Calculated properties

GePbSi$_4$ [P3m1, No. 156]
functional: DFT (PBEsol)
bulk modulus: 68 GPa

Ga$_3$HfRh$_6$Zr$_2$ [Immm, No. 71]
functional: DFT (PBEsol)
bulk modulus: 204 GPa